When a free-standing (-111) film of 6 cation layers cut from monoclinic (P21/c) HfO2 (bare, doped with 1 La for Hf and 1 interstitial H per 44 Å² cell, dopants in the second cation layer) is calculated with r2SCAN+rVV10 (remark: not checked against measurements), the layer-resolved mean bond-vector change on doping, cation layer 1 from the dopant side is 0.10 Å, the layer-resolved mean bond-vector change on doping, cation layer 2 from the dopant side is 0.25 Å, the layer-resolved mean bond-vector change on doping, cation layer 3 from the dopant side is 0.12 Å, the layer-resolved mean bond-vector change on doping, cation layer 4 from the dopant side is 0.03 Å, the layer-resolved mean bond-vector change on doping, cation layer 5 from the dopant side is 0.01 Å and the layer-resolved mean bond-vector change on doping, cation layer 6 from the dopant side is 0.01 Å. When a substrate-free ZrO₂ film with a thickness of 6 cation layers, cut parallel to the (100) plane of the polar Pca21 crystal (polar along c, bare 1×2 cell, Sn-doped (1 Sn for Zr per 51 Å² cell), dopants in the innermost layers) is calculated with r2SCAN+rVV10 (remark: not checked against measurements; the doped film is only metastable), the layer-resolved mean bond-vector change on doping, cation layer 1 from either surface, face-averaged is 0.04 Å, the layer-resolved mean bond-vector change on doping, cation layer 2 from either surface, face-averaged is 0.06 Å and the layer-resolved mean bond-vector change on doping, cation layer 3 from either surface, face-averaged is 0.09 Å. We ran r2SCAN+rVV10 on a t-HfO₂ (101) slab in vacuum (P42/nmc, 6 cation layers) (indices based on a 3.6 × 3.6 × 5.2 Å cell, adsorbate-free, 1 Zr on the Hf sublattice per 45 Å² cell, dopants in the innermost layers) (remark: not checked against measurements; the doped film is only metastable) and found that its layer-resolved mean bond-vector change on doping, cation layer 1 from either surface, face-averaged is 0.01 Å, its layer-resolved mean bond-vector change on doping, cation layer 2 from either surface, face-averaged is 0.00 Å and its layer-resolved mean bond-vector change on doping, cation layer 3 from either surface, face-averaged is 0.01 Å.